Simulation summary

Within SCAN, WTaN2 (space group P3m1) (on the lattice of WMoN2) is found to have a density of electronic states g(E) within roughly 0.2 eV on either side of the Fermi level of 0.710 states/eV per atom.
Ti (space group Im-3m) was studied in PBEsol, where its density of electronic states g(E) within roughly 0.2 eV on either side of the Fermi level equals 2.142 states/eV per atom and its average Fermi velocity equals 3.136 10⁵ m/s.
Within PBEsol, Pb3Sn5 (space group C222) is found to have a density of electronic states g(E) within roughly 0.2 eV on either side of the Fermi level of 0.509 states/eV per atom.
Co2AgCu (space group R3m) (+2% biaxial strain in the (0001) plane) was studied in PBEsol, where its density of electronic states g(E) within roughly 0.2 eV on either side of the Fermi level equals 0.629 states/eV per atom, its average Fermi velocity equals 4.447 10⁵ m/s, its degree of spin polarisation around EF equals -50.64 %, its max. atomic spin moment ms equals 1.686 Bohr magnetons, its E(ε) − E(0) equals 10.54 meV atom⁻¹ and its mean biaxial stress (tension positive) equals 6.424 GPa.